First-principles data

r2SCAN+U run on Cs2CrTiCl6 in P21/c finished: volume per atom = 28.9 Å³/atom
DFT (PBE) run on FeZrOF5 in Pmc21 finished: calculated density = 3.84 g cm⁻³, energy relative to competing phases = 65 meV atom⁻¹, cohesion energy = 5.39 eV/atom
DFT (r2SCAN) run on Y2Co8Ni9 in R-3m finished: formation enthalpy = -0.12 eV/atom
DFT (PBE) run on Ir3Ge7 in Im-3m finished: calculated density = 10.63 g cm⁻³, energy relative to competing phases = -25 meV atom⁻¹, cohesion energy = 5.07 eV/atom, electronic DOS g(E_F) = 0.14 per eV per atom